[r2SCAN] BaHgGe2O6 in P1, #1: density = 6.35 g/cm³, energy above competing phases = 47 meV/atom, cohesive energy = 4.58 eV/atom
[r2SCAN+rVV10] CoAlCrBSe6 in P-31m, #162: largest atomic moment = 2.60 μB, magnetisation = 0.13 T, size of the spin polarisation at Fermi level = 62 %, lead of parallel spins over the best other order = 15 meV per magnetic atom
[r2SCAN] TiNb3Te2Se4 in C2221 (remark: the magnetic order is undecided): magnetic moment = 0.00 μB per atom
[r2SCAN] Cu2TiO4 in C2/c, #15: density = 5.29 g/cm³, energy above competing phases = 197 meV/atom, cohesive energy = 5.07 eV/atom
[r2SCAN+rVV10] CuSeS3 in P21, #4: density = 3.78 g/cm³, energy above competing phases = 174 meV/atom, cohesive energy = 3.17 eV/atom, states at Fermi level = 0.23 per eV per atom
[r2SCAN] Th3Ir2Ga2 in Immm, #71: bulk modulus = 120 GPa
[r2SCAN] Mn2Cu in Immm, #71: density = 7.17 g/cm³, energy above competing phases = 90 meV/atom, cohesive energy = 3.48 eV/atom, states at Fermi level = 0.40 per eV per atom
[diffusion Monte Carlo on cohesion (with LDA's fixed nodes)] Ca3AsP in Pnma, #62: cohesive energy by diffusion Monte Carlo = 3.59 eV per atom
[r2SCAN] Y2Ti2Si3 in P21/c: volume = 19.2 Å³ per atom
[r2SCAN+rVV10] LaHfO2(AsO4) in P21/c, #14: density = 6.84 g/cm³, energy above competing phases = 95 meV/atom, cohesive energy = 6.42 eV/atom
[r2SCAN] Co6B in Cmcm, #63: density = 8.64 g/cm³, energy above competing phases = 67 meV/atom, cohesive energy = 4.95 eV/atom, states at Fermi level = 0.85 per eV per atom
[HSE06] LaCr7V6O18 in R3, #146: magnetic moment = 0.09 μB per atom
[r2SCAN] ZrTi2WN6 in Pmm2, #25: density = 7.52 g/cm³, cohesive energy = 6.25 eV/atom, states at Fermi level = 0.11 per eV per atom
[r2SCAN+U] manganese(II) fluoride in Fd-3m, #227: formation energy = -2.72 eV per atom; vs experiment: MnF2 (P42/mnm): formation enthalpy = -189 kcal/mol (single crystal, 298 K)
[r2SCAN+U] Li2Cr2B4O9(OH)3 in Pc, #7: shear modulus = 99 GPa, Young's modulus = 237 GPa
[r2SCAN+U+rVV10] NiCo2SnO6 in P-1, #2: volume = 10.5 Å³ per atom
[r2SCAN] Fe2CoGa5 in P4/mmm, #123: density = 8.08 g/cm³, energy above competing phases = 161 meV/atom, cohesive energy = 3.52 eV/atom, states at Fermi level = 0.41 per eV per atom
[r2SCAN+rVV10] IrMo3Te5 in C2/m, #12: density = 8.36 g/cm³, energy above competing phases = 99 meV/atom, cohesive energy = 4.45 eV/atom, states at Fermi level = 0.32 per eV per atom
[HSE06] orthorhombic calcium chloride in Pnnm, #58: calculated least direct gap = 7.03 eV; vs experiment: band gap = 10.5 eV (single crystal, XPS and quantum yield)
[r2SCAN+U] Ba4Mo2TcO12 in R-3m, #166: volume = 15.5 Å³ per atom
[r2SCAN] Nb4SiC2 in Cmcm, #63: bulk modulus = 239 GPa
[PBEsol] ordered Co2Ge0.5Si0.5 in Pna21, #33: largest atomic moment = 0.67 μB, magnetisation = 0.36 T, size of the spin polarisation at Fermi level = 20 %, lead of parallel spins over the best other order = 7 meV per magnetic atom
[r2SCAN] Y3TiPd4Sb4(111) surface in P-43m, #215: surface energy = 1.31 J/m²
[r2SCAN] TiCr2GaC2 in P63/mmc: volume = 11.3 Å³ per atom
[r2SCAN] MgAl2SiO6 in R-3, #148: shear modulus = 153 GPa, Young's modulus = 380 GPa
[r2SCAN] Co4Ni in R-3m, #166: density = 9.18 g/cm³, energy above competing phases = 19 meV/atom, cohesive energy = 4.71 eV/atom, states at Fermi level = 0.48 per eV per atom
[r2SCAN] La2Co3O7 in P21, #4: shear modulus = 39 GPa, Young's modulus = 106 GPa
[r2SCAN] (NO2)Zr2(AsO4)F6 in I41md, #109: volume = 22.9 Å³ per atom
[HSE06+D3] spinel FeV2O4: largest atomic moment = 3.31 μB, magnetisation = 0.00 T, lead of parallel spins over the best other order = -43 meV per magnetic atom; vs experiment: saturation moment per atom = 0.279 μB (spinel, 4.2 K)
[r2SCAN] CaSiAs2S6 in P1: volume = 26.0 Å³ per atom
[HSE06] Na2HgZrO4 in P2/c: magnetic moment = 0.00 μB per atom
[r2SCAN] Fe4Ni2Pt in P2/m, #10: density = 10.47 g/cm³, energy above competing phases = 33 meV/atom, cohesive energy = 4.95 eV/atom, states at Fermi level = 0.61 per eV per atom